We ran HSE06 on r²SCAN geometries on Ni substituting for Si at the vacancy-type Frank partial dislocation in cubic Si (space group Fd-3m, #227) (Burgers vector 1/3⟨111⟩, line along ⟨110⟩, fault plane (111), core structure: 5/7 ring, with every atom fourfold, one defect per 15.4 Å of line) (remark: the same calculation in r2SCAN missed its lab check) and found that its binding energy to the dislocation (positive if they attract, Fermi level at mid-gap, charge 0 at the core and -1 in the bulk) is 2.16 eV, its binding energy to the dislocation (positive if they attract, charge 0) is 2.16 eV and its binding energy to the dislocation (positive if they attract, charge -1) is 1.87 eV.